Calculated properties

Mo (Im-3m), interstitial C paired with Mg substituting for Mo, cell with 108 lattice sites, defect–defect distance 1.97 Å, 4 bridging host atoms, C 5-fold coordinated to Mo by r²SCAN => shortest C-Mo distance 1.95 Å